Calculated properties

ZrCs2Br3Cl3 (P1) / r²SCAN / average distance between each Br atom and its closest neighbour: 2.647 Å
K2SbO3F (I4mm) / r²SCAN / cell volume per atom: 15.0 Å³/atom
IrBiTe (P213) / LAK / cell volume per atom: 24.8 Å³/atom
MnIr8 (I4/mmm) / MACE-MPA-0 (machine-learned potential) / Hill shear modulus: 201.8 GPa / aggregate Young's modulus Y (VRH): 508.8 GPa / elastic stiffness c11: 637.2 GPa / elastic stiffness c12: 183.6 GPa / elastic stiffness c13: 242.5 GPa / elastic stiffness c33: 578.4 GPa
scandium telluride (Sc2Te3) (Immm) / r²SCAN (remark: without LO-TO splitting) / highest-frequency Γ mode without LO–TO splitting: 240 cm-1
Mn-Co-Sn compound Mn3CoSn8 (P422) / HSEsol / electronic density of states near the Fermi level (within about 0.4 eV): 0.368 states/eV per atom / DOS spin polarization near E_F: -8.08 % / largest local magnetic moment (spin contribution): 4.293 μB
zinc tin sulfide (Zn4SnS5) (I4/mmm) / PBEsol / cell volume per atom: 17.4 Å³/atom
MgAg2SiS4 (I-4) / PET-MAD-S 1.6 (machine-learned potential) / E_form: -0.80 eV/atom
Zr4AgGa (I422), -0.8% uniaxial strain along [100] / MACE-MPA-0 (machine-learned potential) / lowest Γ-point phonon frequency excluding acoustic modes (imaginary reported as negative): 52.93 cm-1
Ni-Ga-Al compound Ni2GaAl (P63/mmc) / r²SCAN / E_form: -0.47 eV/atom
Cd2SnSiSb4 (I-42m) / PBEsol / lowest Γ-point phonon frequency excluding acoustic modes (imaginary reported as negative): 32.51 cm-1
RaLi2GeSe4 (I-42m), +0.8% biaxial strain parallel to (001) / PET-MAD-S 1.6 (machine-learned potential) / cell volume per atom: 27.6 Å³/atom
vanadium sulfide (V2S5) (P21/m), +0.5% biaxial strain parallel to (001) / TPSSh / theoretical band gap E_g: 0.33 eV
hafnium sulfide (HfS2) (Pca21) / HSE06 / theoretical minimum direct band gap: 2.310 eV
Ca2SrSSe2 (Immm), -2.4% biaxial strain parallel to (001) / DD-RSH-CAM+SOC / theoretical band gap E_g: 3.37 eV
SiGe (Fmmm), -1% biaxial strain in the (001) plane / PBEsol / cell volume per atom: 22.3 Å³/atom
scandium yttrium nitride (ScY2N3) (Immm) / LDA (remark: doubtful: it includes the strain energy of another functional's geometry) / E_form: -2.09 eV/atom
Al2GaP2As (I-4m2) / LDA / reciprocal of the direction-averaged inverse hole effective mass: 0.249 m₀
anticotunnite Li2O / PBEsol / E_form: -1.81 eV/atom; vs observed: Li2O (Fm-3m): formation enthalpy -142.3 kcal/mol (298 K)
magnesium manganese oxide (MgMnO3) (R-3) / HSE06 (remark: not the ground state) / cell volume per atom: 9.6 Å³/atom
Li5HF4 (R-3m), +3% biaxial strain in the (0001) plane / PET-MAD-S 1.6 (machine-learned potential) / ΔE vs. the undeformed cell: 6.724 meV/atom / mean in-plane stress σ_∥ (positive = tensile): 4.255 GPa
Cd2Al2Se5 (P-3m1) / DD-r2SCANH / theoretical band gap E_g: 1.87 eV
lanthanum indium carbide (LaInC) (P4/nmm) / WC (remark: doubtful) / electronic density of states near the Fermi level (within about 0.2 eV): 0.594 states/eV per atom
mercury indium lead bromide (HgIn2PbBr4) (C2/m) / evGW0@r2SCAN / theoretical band gap E_g: 2.22 eV
Sb2S2Te (R-3m), -0.75% biaxial strain in the (0001) plane / PBEsol on HSE06 bands+SOC / directionally averaged electron mobility at 300 K: 139.2 cm²/Vs / average in-plane electron mobility at 300 K (strain plane): 190.2 cm²/Vs / out-of-plane electron mobility at 300 K under in-plane strain: 37.22 cm²/Vs / p-type carrier mobility at 300 K (orientational average): 26.62 cm²/Vs / average hole mobility in the strained plane at 300 K: 26.10 cm²/Vs / mobility of holes along the normal to the strained plane at T = 300 K: 27.68 cm²/Vs
Ta-Zn-Ni compound TaZnNi (P63/mmc) / LDA / cell volume per atom: 13.4 Å³/atom
Cd2SeTe (P3m1) / AFQMC / energy of cohesion: 2.430 eV/atom
Na2InAsI6 (R3) / HSE06 / theoretical minimum direct band gap: 1.541 eV
In2Al3N4Sb (Cm) / MACE-MPA-0 (machine-learned potential) (remark: doubtful: it relaxed to a cell whose proportions differ from the given one's by over 8%) / lowest Γ-point phonon frequency excluding acoustic modes (imaginary reported as negative): 54.04 cm-1
Pb3GeSn2 (P3m1) / optB88-vdW / electronic density of states near the Fermi level (within about 0.2 eV): 0.227 states/eV per atom
Nb-W-Pt compound NbW2Pt3 (P4/mmm) / vdW-DF3-opt2 / electronic density of states near the Fermi level (within about 0.2 eV): 0.734 states/eV per atom
Hg5S2SeTe2 (R3m) / PET-OMat-S (machine-learned potential) / cell volume per atom: 31.6 Å³/atom